| compound | space group | theory | mean electron effective mass [m_e] |
|---|---|---|---|
| SnSrN2 | R-3m | r²SCAN | 0.18 |
| cadmium orthosilicate | I-42m | r²SCAN | 0.36 |
| B3PS2 | R3m | r²SCAN+rVV10 | 0.42 |
| MgYCI | P-3m1 | r²SCAN | 1.07 |
| TlFeO2 | I-42d | r²SCAN+rVV10 | 0.89 |
| Tl2SeO3 | C2/m | r²SCAN+rVV10 | 0.58 |
| NbGaSr2O6 | R-3 | r²SCAN+rVV10 | 2.05 |
| MnCs2Br6 | Fm-3m | r²SCAN+U+rVV10 | 1.72 |
| Sn2Cs2O3 | Pnma | r²SCAN+rVV10 | 1.85 |
| WSeS | P-3m1 | HSE06 with spin-orbit coupling where it matters | 0.61 |
| yttrium oxide bromide | P4/nmm | r²SCAN | 0.69 |
| ZrK2TeO6 | Fm-3m | r²SCAN | 0.42 |
| Mg2SnCN4 | I-4m2 | r²SCAN | 0.47 |
| zinc gallium oxide | Pbam | r²SCAN | 0.25 |
| CuSH | P-3m1 | r²SCAN | 0.38 |
| CuAg3Br4 | Pm-3m | r²SCAN+rVV10 | 0.24 |